Calculated properties

We ran rev-vdW-DF2 on an ordered monolayer of the sulfonic acid C18H38O3S (R-SO3H → RSO3* + ½ H2, R = octadecyl) on bare TiN(100) (4.48 molecules per nm², 2 per cell) (remark: this kind of calculation missed its lab check; such tilts were far too large) and found that its average chain tilt angle with respect to the surface normal is 40 degrees.
When a Zn atom (bonded to 4 O; 2.57 Å from the defect) at an O vacancy holding one H (charge -1; as H on metal; the missing O was bonded to 1 Ga and 3 Zn; nearest metals Ga at 1.6 Å, Zn at 1.7 Å, Zn at 2.1 Å, Zn at 2.2 Å and Zn at 3.0 Å) in Ga-Zn-O in the amorphous phase (Ga:Zn at. ratio 1:5) is calculated with r²SCAN (remark: such values missed their lab check; a learned potential made the glass; it may ionize in a larger cell; metals trap two of the electrons, and in HSE06 such forms are almost never as stable as charge +1; the sign means little, as η is near 1), the ⁶⁷Zn NMR quadrupolar coupling parameter C_Q is 17.9 MHz and the quadrupolar asymmetry parameter η_Q is 0.94.
When the recoil ejection of H from the surface of bare buckled-dimer Si(100)-p(2×2) + H (6.8 nm⁻²) (H recoil perpendicular to and away from the surface, outermost site, 1 H–Si surface bond, cell area 1.18 nm², 0 K) is calculated with r2SCAN+rVV10 on r2SCAN geometries (remark: the same calculation in r2SCAN missed its lab check on differences between elements' cohesive energies), the unrelaxed removal energy of neutral H (all atoms fixed) is 3.52 eV.
When one F atom on free-standing pristine monolayer 1H-WSe2 (at the transition state for passing through) is calculated with HSE06-D3(BJ) on r2SCAN+rVV10 geometries, the M_tot (spin) is 1 Bohr magnetons and the theoretical band gap at Γ for a periodic sheet of 81 atoms is 0.77 eV.
When hafnium at an interstitial site (Hf_i) in Ta4N5 (I4/m, No. 87) is calculated with optB86b-vdW on r2SCAN geometries (remark: not checked against measurements; it pushes an atom of Ta off its site), the solution energy of Hf relative to bulk Hf is -0.95 eV.
We ran LC-ωPBE-D3(BJ)/SMD//B3LYP-D4 on the aqueous-phase reaction of HF with SiH2(SiH3)-SiH3 (Si cluster model) that breaks the Si-Si bond (extra explicit waters: 6, etchant: 1 M, mechanism: associative) (remark: this method missed its lab check) and found that its Gibbs free energy barrier at 25 °C (largest rise from the reactants or any preceding minimum) is 118.3 kJ/mol and its lg(k/s⁻¹) per bond from Eyring theory at 25 °C and c(etchant) = 1 mol/L is -7.9.
We ran HSE06 ΔSCF on r2SCAN+rVV10 geometries on an O atom (in C4H12NO3Si; bonded to 2 O) of the adsorbed product of the step O-SiH2(NEt2)* + O3 → O-SiH(NEt2)(OOOH)* (earlier: SiH2(NEt2)2 binds at O-H and loses NEt2 as HNEt2) on hydroxylated α-cristobalite SiO2(101) (single silanols, 4.9 OH/nm²) (at a coverage of 0.61/nm²) (remark: not checked against measurements; the product may have lower forms; less sure, as electrons probably drifted into a level that the hole pulls down) and found that its ΔE_B(O 1s) vs. gaseous O3 (O bonded to 2 O) is -6.27 eV.
When Ti(NMe2)4 adsorbed on hydroxylated rutile SnO2(110), with 4.7 terminal OH and 4.7 bridging OH per nm² (molecular adsorbate, areal density 0.78 nm⁻²) is calculated with rev-vdW-DF2//r2SCAN+rVV10 (remark: not checked against measurements; the gap nearly closes, so it's sensitive to the cell and method; depends on the slab's thickness; at best metastable, as a reacted form is lower in r2SCAN+rVV10), the E_ads (negative for stable adsorption) is -0.81 eV.
When Zn on In's site next to interstitial F in bixbyite In2O3 (Ia-3) (charge -1, spin 1/2, on the In site with 6 O at a mean 2.18 Å, about C1 symmetry, nucleus: In with 6 O at 2.15 to 2.24 Å, 4.51 Å from the atom with the most spin) is calculated with PBEsol on HSE06 geometries (remark: the isotropic part lacks core polarization), the indium-115 isotropic HFC constant is -39.4 MHz and the anisotropic ¹¹⁵In hyperfine interaction constant b (A∥ = a + 2b) is 2.68 MHz.
We ran PBEsol on HSE06 geometries on iridium substituting for titanium (Ir_Ti) in rutile (TiO2) (charge 0, spin 1/2, about C2h symmetry, nucleus: O with 3 Ti at 1.94 to 1.98 Å, 4.57 Å from the atom with the most spin, mean of 4 alike) and found that its a_iso(¹⁷O) is -0.18 MHz, its ¹⁷O dipolar hyperfine coupling T (A∥ = a_iso + 2T) is -0.81 MHz, its oxygen-17 quadrupole coupling constant (QCC) is 0.96 MHz and its site spin magnetisation (Voronoi-cell integration) is 0.005 electrons.
When Bi interstitial in a-Ni55W45 (relaxed from the largest voids, site-averaged) is calculated with RPBE on r2SCAN geometries (remark: not checked against measurements; a learned potential made the glass), the solution energy referenced to bulk Bi is 2.22 eV.
When the 15 O atoms (those within 4 Å of the defect) at an O vacancy holding one H (charge -1; as H on metal; the missing O was bonded to 3 In; nearest metals In at 1.9 Å, In at 2.0 Å, In at 2.7 Å, Zn at 3.0 Å and Zn at 3.1 Å) in amorphous In-Zn oxide (In:Zn = 2:1) is calculated with r²SCAN (remark: not checked against measurements; a learned potential made the glass; it may ionize in a larger cell; metals trap two of the electrons, and in HSE06 such forms are almost never as stable as charge +1; without the cell's charged background, about 0.2 eV higher per unit of positive charge), the mean initial-state ΔE_B(O 1s) relative to the same atoms with no defect is 0.01 eV.
We ran r²SCAN on InN:Ge (P6₃mc) with [Ge] = 4.5×10²⁰ cm⁻³ (1.39% of In sites) (neutral dopants on a regular lattice, r2SCAN cell of the dopant-free crystal, SOC off) (remark: not checked against measurements) and found that its relative band velocity at E_F (doped/undoped, with the dopant-array band-folding correction) is 1, its band-unfolding weight on the Fermi surface is 98 %, its Ge contribution to the band at the Fermi level is 0.5 % and its band weight on replaced host atom (undoped, at FS) is 0.6 %.
We ran ωB97M-V/SMD//B3LYP-D4 on hydrolytic Si–N scission by the acid H3O⁺(aq) in a Si(NH2)2(OH)-NH2 cluster representing silicon nitride (extra explicit waters: 3, etchant: 1 M, mechanism: associative) (remark: this method missed its lab check) and found that its ΔE_elec of the H-transfer transition state TS2 vs. separated reactants is -87.2 kJ/mol, its E_elec rel. to isolated reactants (2nd intermediate, adduct) is -86.5 kJ/mol, its ΔE_elec of the third TS (2 H transfers) relative to the isolated reactants is -78.1 kJ/mol and its IM3 adduct electronic energy (vs. free reactants) is -171.7 kJ/mol.
When O2 on hydroxylated monoclinic ZrO2(001) with 7.5 bridging OH per nm² (molecular adsorbate, areal density 0.93 nm⁻²) is calculated with r2SCAN+rVV10, the shortest O_ads–Zr_surf bond distance is 3.02 Å and the largest change in O–O bond distance upon adsorption is 0.001 Å.
When the silicon-titanium pair (Si_C–Ti_Si) in 4H-SiC (4H phase, +1 charge state, C_3v configuration) is calculated with PBEsol at r2SCAN's lattice, the mean Si–Si distance (defect Si to 3 neighbours) is 2.203 Å.
We ran PBE0-D3(BJ) on r2SCAN+rVV10 geometries on one CO molecule in amorphous As2Se3 (at one cell's bottleneck, centred 1.31 Å from the nearest atom of the undisturbed glass, closest contact O to As 2.96 Å) (remark: not checked against measurements; a learned potential made the glass; a lower path may be missing) and found that its gas permeation barrier, taken as the maximum insertion energy along the easiest path through the glass with respect to the free gas is 0.76 eV and its percolation barrier for diffusion through the glass, measured from the deepest site is 0.95 eV.
We ran HSE06 on the lutetium-lithium pair (Lu_Hf–Li_i) in m-HfO2 (charge +1, spin 1/2, about C1 symmetry, nucleus: O with 2 Hf at 2.14 to 2.16 Å and 1 Lu at 2.31 Å, with the most spin) and found that its principal component of A(¹⁷O) with the smallest absolute value is 73.4 MHz, its ¹⁷O principal hyperfine coupling constant (middle by magnitude) is 73.7 MHz, its ¹⁷O HFC principal value A_ii (greatest in magnitude) is -280 MHz and its core-polarization contribution to the ¹⁷O isotropic hyperfine coupling constant is 99.7 MHz.
We ran DD-r2SCAN on silicon substituting for lanthanum (Si_La) in hexagonal La2O3 (spin state with total moment 1 μB for defect charge 0 and 0 μB for defect charge -1, metastable form of the defect at charge 0) (remark: one charge is never the lowest (negative U); such barriers missed their lab check, and real ones can be far lower) and found that its classical e⁻ capture barrier (CCD curve crossing, q_initial = 0) is 0.05 eV and its Marcus-theory energy barrier to electron capture, initial charge 0 is 0.03 eV.
We ran harmonic transition-state theory on rev-vdW-DF2 on H2O* → OH* + H* on Ir(111) already carrying 2.9 × 10¹⁴ CH2CHCH2/cm² (A = 1.03 nm²) (remark: this method missed its lab check on clean surfaces' barriers) and found that its log10(k_1/s⁻¹), forward step, T = 200 °C is 5.7, its log10(k_1/s⁻¹), forward step, T = 300 °C is 6.5, its log10(k_1/s⁻¹), forward step, T = 400 °C is 7.1 and its lg(k_rev/s⁻¹) at 300 °C, site-normalised, unit coverages is 7.7.
We ran PBEsol at r2SCAN's lattice on Ge on Y's site next to N on O's site in cubic Y2O3 (Ia-3) (charge +3, C1 symmetry) and found that its d(N–O) at the defect is 1.356 Å.
When H penetration into stepped Ru(10-15) (1.0 H atoms/nm², from the lowest-energy site within 2.15 Å below the surface to the lowest-energy site at a depth of 2.15–4.3 Å) is calculated with r2SCAN+rVV10 on rescaled rev-vdW-DF2 geometries (remark: not checked against measurements; not the effective barrier, as the route passes a lower minimum that would trap the atom), the energy of the saddle point relative to the starting site, without zero-point energy is 0.56 eV.
When oxygen vacancy near the HfO2/GaN(0001) interface (3.0 Å into amorphous HfO2 from interface 1 (Ga face, (0001), of GaN), site bonded to 3 Hf) is calculated with HSE06 (remark: one site in one model; one charge is only metastable; the glass itself may hold the carrier; the defect moves or rebonds away from this site; a lower structure may be missing; this method missed its lab check), the ε(+2/0) − E_VBM, GaN is 3.89 eV, the distance below the GaN CBM of the Fermi level at which charge states +2 and 0 have equal formation energy is -0.67 eV, the +2/0 CTL referenced to the VBM of amorphous HfO2 is 4.79 eV and the E_C − E_t (+2/0, a-HfO2) is 0.77 eV.
We ran G0W0@ωB97X-D3(BJ)//ωB97X-D3(BJ) on gaseous Mn(OH)(Me-amd) (name: (N,N'-dimethylacetamidinato)(hydroxo)manganese) (remark: not checked against measurements) and found that its ionization energy of occupied level 7, counted from the highest, degenerate levels grouped is 10.4 eV, its ionization energy of occupied level 8, counted from the highest, degenerate levels grouped is 10.7 eV, its ionization energy of occupied level 9, counted from the highest, degenerate levels grouped is 11.0 eV, its ionization energy of occupied level 10, counted from the highest, degenerate levels grouped is 11.4 eV, its ionization energy of occupied level 11, counted from the highest, degenerate levels grouped is 11.5 eV and its ionization energy of occupied level 12, counted from the highest, degenerate levels grouped is 11.7 eV.
When a Ga atom (neighbours O at 1.79, 1.85, 1.86 and 1.99 Å; nearest metal Ga at 2.84 Å; 2.8 Å from the defect) at an O vacancy (charge +2; the missing O was bonded to 3 Ga; nearest metals Ga at 1.8 Å, Ga at 2.1 Å, Ga at 2.8 Å, In at 3.1 Å and Ga at 3.5 Å) in In-Ga-O in the amorphous phase (In:Ga at. ratio 1:2) is calculated with LAK on r2SCAN geometries (remark: such values missed their lab check; a learned potential made the glass), the ⁷¹Ga quadrupole coupling constant (C_Q) is 29.7 MHz and the quadrupolar asymmetry parameter η_Q is 0.37.
When the band of the umbrella of CH3 bonded to Si (one mode per cell) at the reacting site after the step SiHMe3 → SiMe3* + H* on clean Mo(110) (simulation cell of 1.1 nm²) is calculated with rev-vdW-DF2 (remark: not checked against measurements; the product may have lower forms), the infrared intensity per cell for polarization perpendicular to the surface is 1.2 km/mol.
We ran r2SCAN ΔSCF on r2SCAN+rVV10 geometries on an F atom (bonded to Mo; one of 5 alike) of intact adsorbed MoF6 on β-Si3N4(0001) with 6.0 OH and 6.0 NH per nm² (coverage 0.67 per nm²) (remark: not checked against measurements; the surface is metastable, as it has a lower form; a bond of the surface opens; less sure, as electrons probably drifted into a level that the hole pulls down) and found that its F 1s XPS chemical shift referenced to the F atom bonded to Mo in the free MoF6 molecule is -3.05 eV and its electronic relaxation part of the fluorine 1s XPS shift, referenced to F attached to Mo in MoF6 vapour is -1.35 eV.
When an O atom (bonded to 1 In and 2 Ga; 3.57 Å from the defect) at an O vacancy (charge +2; the missing O was bonded to 1 In, 1 Ga and 1 Zn; nearest metals Zn at 2.4 Å, Ga at 2.8 Å, In at 2.9 Å, Ga at 3.1 Å and Ga at 3.2 Å) in amorphous In-Ga-Zn-O (In:Ga:Zn = 1:2:1) is calculated with r²SCAN (remark: such values missed their lab check; a learned potential made the glass), the ¹⁷O C_Q is 4.51 MHz and the quadrupolar asymmetry parameter η_Q is 0.02.
We ran PBEsol on rescaled r2SCAN geometries on fluorine at an interstitial site (F_i) in Au (Fm-3m, No. 225) (at 1 bar F2, assuming no compound formation) (remark: not checked against measurements) and found that its log10 of the equilibrium concentration of dissolved F in atoms per host atom at 100 °C is -10.1, its log10 of the equilibrium concentration of dissolved F in atoms per host atom at 400 °C is -7.3 and its log10 of the equilibrium concentration of dissolved F in atoms per host atom at 800 °C is -5.9.
When monoclinic (P21/c) ZrO2 with Al on 12.5% of the cation sites and compensating vacancies on 3.12% of the O sites (clamped to the polar phase's (001) plane at -2% biaxial strain, in its own lowest orientation, one quasi-random Zr28Al4O62 cell) is calculated with LDA (remark: not checked against measurements; the polar phase is strongly distorted), the energy difference from the polar Pca2_1 film, E − E_film(Pca2_1) is -28.7 meV per formula unit.
We ran r2SCAN-D4/SMD//B3LYP-D4 on the aqueous Si-O bond cleavage by the HF + H3O⁺ pair in the silylated oxide or low-k film cluster model Si(OH)3-OSi(CH3)3 (associative mechanism, 3 additional explicit waters, preformed etchant complex at 1 mol/L) (remark: this method missed its lab check) and found that its G(reactant complex) − G(separated reactants) at 25 °C is 16.1 kJ/mol, its free energy of activation from the separated reactants to the first transition state at 25 °C (Si–F bond formation with 3 hydrogen transfers) is 61.0 kJ/mol, its Gibbs energy change from the separated reactants to the first intermediate (adduct) at 25 °C is 26.6 kJ/mol, its Gibbs free energy change from the isolated reactants to the second transition state (hydrogen transfer) at 25 °C is 39.2 kJ/mol, its relative Gibbs energy of the adduct INT2 (25 °C, separated reactants as zero) is 33.9 kJ/mol and its Gibbs free energy of TS3 (H transfer) relative to the separated reactants at 25 °C is 36.8 kJ/mol.
When a Si dangling-bond defect (nearest neighbors: two O, one Si) near the Si0.75Ge0.25(110)/SiO2 interface with the Si0.75Ge0.25 epitaxially strained to Si (1.4 Å into the amorphous SiO2 from interface 1, total charge 0, reaction: Si-H + HCl → Si-Cl + H2) is calculated with RPBE (remark: one path at one site in one model; not checked against measurements), the E_a,fwd is 1.26 eV.